| compound | case | theory | remark | result |
|---|---|---|---|---|
| breakdown of Al(CH3)2Cl already adsorbed on copper (111) into Al(CH3)Cl* and CH3* | - | optB88-vdW//rev-vdW-DF2 | this method puts whole depositions too far uphill | energy change of the surface reaction, each species adsorbed on its own 0.39 eV |
| CH3C(C)O* dissociation into CH3CO* and C* on Ru(0001) | - | RPBE//rev-vdW-DF2 | not checked against measurements | energy change of the surface reaction, each species adsorbed on its own -0.12 eV |
| clean Mo(110) surface | reaction [S]* + Mo(CO)6 → [S]Mo(CO)5* + CO at a full inhibitor layer of benzenethiol (bound by PhSH → C6H5* + S* + ½ H2; 2.0 per nm²), simulation cell cross-section 1.54 nm² | rev-vdW-DF2//r²SCAN+rVV10 | not checked against measurements | energy change of reaction from isolated reactants to adsorbed products -1.11 eV; ΔE_rxn (separated reactants → separated products) 0.24 eV |
| model native oxide of Cu: Cu2O(100), bridging OH coverage 5.6 per nm² | reaction O-H* + MoCp2H2 → O-MoH2(C5H5)* + CpH (with that O pulled off the surface; MoCp2H2 = bis(cyclopentadienyl)dihydridomolybdenum), simulation cell cross-section 1.43 nm² | optB88-vdW//r²SCAN+rVV10 | not checked against measurements; other bonds change too | energy change of reaction from isolated reactants to adsorbed products -0.13 eV; ΔE_rxn (separated reactants → separated products) -0.03 eV; energy required to desorb the gaseous product 0.10 eV |
| α-cristobalite SiO2(101) with 4.9 Q3 silanols (single Si-OH) per nm² | reaction O-H* + Zr(NEtMe)4 → O-Zr(NEtMe)3* + HNEtMe (first ligand exchange), periodic surface cell, 1.63 nm² | rev-vdW-DF2//r²SCAN+rVV10 | not checked against measurements; other bonds change too | ΔE_rxn from the separated reactants to the separated products -2.64 eV; reaction energy ΔE, separated reactants → adsorbed products (before desorption) -2.94 eV; energy of desorption of the gaseous product 0.31 eV |
| HCN* → CH* + N* over Ir(111) with a CH precoverage of 5.8 per nm² | cell cross-section 1.03 nm^2 | optB88-vdW//rev-vdW-DF2 | not checked against measurements | energy change of the surface reaction, each species adsorbed on its own -0.34 eV |
| surface step AlH(CH3)2* + CuI* → AlH(CH3)2I* + Cu* on the aluminum-terminated (001) face of θ-CuAl2 | - | RPBE//rev-vdW-DF2 | this method puts whole depositions too far uphill; the surface itself rearranges | energy change of the surface reaction, each species adsorbed on its own 0.29 eV |
| Rh(111) with a terrace O density of 1.0 per nm² | etch step *Rh + *O → RhO(g) (the Rh is an adatom, and takes O from the terrace), 0.99 nm^2 surface supercell | RPBE//r²SCAN+rVV10 | not checked against measurements; its electronic state is in doubt; r2SCAN+rVV10's magnetism here may be an artefact; the open-shell product is less sure | E_rxn to the isolated products 3.27 eV; ΔE_des of the gaseous product 3.06 eV |